DFT results

GST124 (GeSb2Te4) (R3m), Te_{Sb}, Wyckoff position 3a (0, 0, 0.24) by hybrid DFT (HSE06) (remark: further charges may be stable) -> (1+/1-) thermodynamic transition level above the valence band edge 0.06 eV, (1+/1-) thermodynamic transition level below the conduction band edge 0.34 eV
FeIrAs4 (P2/m) by r2SCAN + SOC -> MAE per unit volume 1.41 MJ/m³, E_MAE 0.87 meV per magnetic atom
VCo2Rh (P4/mmm) by DFT (r2SCAN) -> θ_CW -750 K, magnon stiffness constant D 1570 meV Å², exchange stiffness 24 pJ/m
Cu2In2TeS3 (C2), Te vacancy by DD-RSH-CAM -> (2+/0) thermodynamic transition level above the valence band edge 0.06 eV, (2+/0) thermodynamic transition level below the conduction band edge 1.27 eV
orthorhombic IrSi(101) deposited on cubic PbS(100) by r2SCAN+rVV10 (remark: this method failed a lab check: work of separation) -> work of separation 1.12 J m-2
CrFe2C (Pnma) by r2SCAN + SOC -> MAE per unit volume 0.042 MJ/m³, E_MAE 0.0035 meV per magnetic atom
amorphous Si42.86N57.14 (at.%), V_{N}, ⟨…⟩ over sites by hybrid DFT (HSE06) (remark: this method failed its lab check in oxides; a learned potential made the glass) -> effective Hubbard correlation energy U of the defect in the 0 charge state 0.18 eV
BaCu4As2 (R-3m), p-type conduction by r2SCAN + SOC (remark: The undoped crystal's own electrons and holes change the coefficient by 10 μV/K or more up to 10²¹ per cm³ at 300 K, up to 10²¹ at 600 K and up to 10²¹ at 900 K, and the second set's often at heavier doping and lower temperature too. Those values, of which some even have their sign reversed, hang on the overlap, and on giving electrons and holes the same relaxation time. r2SCAN can close a real gap) -> Seebeck coefficient S at T = 900 K and doping concentration 1e+18 cm⁻³ -4 μV/K, Seebeck coefficient S at T = 900 K and doping concentration 1e+19 cm⁻³ -4 μV/K, Seebeck coefficient S at T = 900 K and doping concentration 1e+20 cm⁻³ -3 μV/K, Seebeck coefficient S at T = 900 K and doping concentration 1e+21 cm⁻³ 5 μV/K
monoclinic hafnia (P21/c), (C_{O} + Ba_{Hf}) complex by DFT (r2SCAN) (remark: Ba_Hf–C_O(-1) is lower with its parts further apart) -> (1+/1-) thermodynamic transition level above the valence band edge 2.56 eV
a-Sc0.8Pr0.2O1.5/GaN stack by DFT (r2SCAN) (remark: a learned potential made the glass) -> ρ (insulator) 4.355 g/cm³, high-frequency dielectric constant of the insulator 4.126
tetragonal BaAu2O4(100) on top of cubic HfO2(111) by r2SCAN+rVV10 with HSE06 band edges -> valence band offset (BaAu2O4 relative to HfO2) 0.29 eV, conduction band offset (BaAu2O4 relative to HfO2) -2.13 eV
SrIrTeO6 (P312) by DFT (r2SCAN) -> root-mean-square displacement of oxygen along the c axis at 298 K 0.096 Å, root-mean-square displacement of oxygen perpendicular to the c axis at 298 K 0.088 Å
Y4RhIr3 (P4/mmm) by DFT (r2SCAN) -> bulk modulus K 132 GPa
Rb2HgCdBr6 (C2/m) by r2SCAN+rVV10 -> principal EFG component V_zz at the Hg site -21.6 ×10²¹ V/m², Hg quadrupolar asymmetry parameter η_Q 0.47
KFeAuI5 (C2/c) by r2SCAN+U+rVV10 -> principal EFG component V_zz at the Au site -33.6 ×10²¹ V/m², Au quadrupolar asymmetry parameter η_Q 0.23, absolute value of eQV_zz/h at the gold nucleus 445 MHz, highest NQR transition frequency for Au 224 MHz
CuAu2Zn8 (C2/m) by DFT (r2SCAN) -> principal EFG component V_zz at the Au site 9.05 ×10²¹ V/m², Au quadrupolar asymmetry parameter η_Q 0.54
C28H18N4O2 (P-1) by r2SCAN+rVV10 shifted to the HSE06 gap -> direct contribution to the absorption coefficient at 589 nm 6.6 per μm
Ti2Co2Ni (Cmcm) by r2SCAN + SOC -> MAE per unit volume 0.15 MJ/m³, E_MAE 0.029 meV per magnetic atom
Ca2TiSnSi2O10 (P-1), Al_{Sn}, in the growth environment that most promotes this defect by r2SCAN with HSE06 band edges -> energy of formation for net charge 0 with the electron chemical potential at the VBM 1.83 eV
CuHg2AlSe4 (I-4), Cu_{Hg}, Wyckoff 2b, (x, y, z) = (0, 0, 0.5) by DD-RSH-CAM -> (0/1-) thermodynamic transition level above the valence band edge 0.71 eV, (0/1-) thermodynamic transition level below the conduction band edge 0.51 eV
YIrSi2 (Immm), Ir-193 Mossbauer data by DFT (r2SCAN) -> nuclear quadrupole splitting of Ir -2.83 mm/s, principal EFG component V_zz at the Ir site -17.4 ×10²¹ V/m², Ir quadrupolar asymmetry parameter η_Q 0.58
IrTe8I5 (P-1), Ir-193 Mossbauer data by r2SCAN+rVV10 -> nuclear quadrupole splitting of Ir 0.66 mm/s, principal EFG component V_zz at the Ir site 3.99 ×10²¹ V/m², Ir quadrupolar asymmetry parameter η_Q 0.67
Ni2RhCu (P4/mmm) by r2SCAN + SOC -> Rh orbital moment for magnetization along the c axis 0.063 Bohr magnetons, μ_orb of Rh (spins ∥ a) 0.062 Bohr magnetons
Ba4Pt2Au (I-42d) by DFT (r2SCAN) -> principal EFG component V_zz at the Au site -10.8 ×10²¹ V/m², Au quadrupolar asymmetry parameter η_Q 0.00, absolute value of eQV_zz/h at the gold nucleus 143 MHz, highest NQR transition frequency for Au 71.3 MHz
Ca2ThSi8O20 (I422), at 300 K by DFT (r2SCAN) -> κ_L along a in a single 100 nm grain 1.6 W/mK, single-grain lattice thermal conductivity κ_l (b axis, 100 nm grain) 1.6 W/mK, κ_L ∥ c (within one 100 nm grain) 1.5 W/mK
MgIrGe (P-62m) by DFT (r2SCAN) -> absolute value of eQV_zz/h at the iridium nucleus 409 MHz, highest NQR transition frequency for Ir 204 MHz
Gd3RhAu2In3 (P-62m) by DFT (r2SCAN) -> Gd quadrupolar asymmetry parameter η_Q 0.15
MnSn2Se3 (Pnma) by DFT (r2SCAN) -> antiferromagnetic transition temperature 62 K, magnetic transition temperature (MFA) 206 K
K6MnS4 (P63mc) by r2SCAN + SOC -> Mn orbital moment for magnetization along the c axis 0.006 Bohr magnetons, μ_orb of Mn (spins ∥ a) 0.005 Bohr magnetons
MnAuAsO (P4/nmm), Au-197 Mossbauer data by DFT (r2SCAN) -> nuclear quadrupole splitting of Au 0.42 mm/s, principal EFG component V_zz at the Au site 3.93 ×10²¹ V/m², Au quadrupolar asymmetry parameter η_Q 0.00
InAlSb2 (P-4m2), interstitial Al, in the growth that favours it most by r2SCAN+rVV10 with HSE06 band edges (remark: further charges may be stable) -> defect formation energy at mid-gap 1.87 eV
SiH (P-3m1), absolute temperature 300 K by r2SCAN+rVV10 -> median mean free path of heat carriers 27 nm, median heat-carrier speed 4.1 km s⁻¹, median relaxation time τ of the heat carriers 6.7 ps